{"formula": "first transition state in the aqueous cleavage of the Si-O bond of Si(CH3)F2-OSiH3 (a cluster model of a low-k organosilicate) by water", "case": "3 further explicit waters, in pure water, associative path; at this point: Si-O forms", "xc": "B3LYP-D4/C-PCM", "internuclear distance of the scissile Si–O bond to the leaving group [Å]": 1.630, "magnitude of the imaginary frequency ν‡ [cm⁻¹]": 133, "silicon–oxygen separation along the forming bond [Å]": 2.322, "angle of the bond being formed to the leaving-group bond [°]": 83}